Calculated properties

- triclinic C12H10F13IN2S [P-1]: r2SCAN+rVV10 volume 11.1 Å³/atom
- trigonal NiGeAsO6 [P-31c]: r2SCAN+U electrons per atom (filled shells, Ni 3d) 8.1, band centre from the Fermi level (filled shells, Ni 3d) -2.78 eV, electrons per atom (filled shells, Ge 4s) 0.6, band centre from the Fermi level (filled shells, Ge 4s) -7.95 eV, electrons per atom (filled shells, Ge 4p) 0.9, band centre from the Fermi level (filled shells, Ge 4p) -4.92 eV
- monoclinic Ni7Ir3Si4 [C2/m]: DFT (r2SCAN) resistivity times mean free path along worst axis 25.6 ×10⁻¹⁶ Ω m²
- Y2FeCoSi2 [P-4m2]: DFT (r2SCAN) nearest neighbours (Co–Si) 2.34 Å, nearest neighbours (Fe–Si) 2.34 Å, nearest neighbours (Y–Fe) 2.90 Å